First-principles data

Ca6SO2Br6 (P-31m) by rVV10 → elastic tensor component C13 12.83 GPa, elastic tensor component C33 39.27 GPa, elastic tensor component C44 7.42 GPa, ν (Hill average) 0.306
Pb3MoO6 (C2/m), -3% biaxial strain in the (001) plane by hybrid DFT (HSE06) → cell length a 9.631 Å, b lattice parameter 5.602 Å, unit-cell parameter c 6.451 Å, mass density 8.951 g cm⁻³, average nearest-neighbor distance ⟨d_NN⟩ 2.056 Å, shortest O–neighbor distance in the first coordination shell 1.849 Å
InGaMgO4 (R3m), +1.6% biaxial strain in the (0001) plane by DFT-LDA → cell volume per atom 11.5 A^3/atom
Al2Cu3PdZr2 (P3m1) by HSEsol → calculated band-gap energy 0.00 eV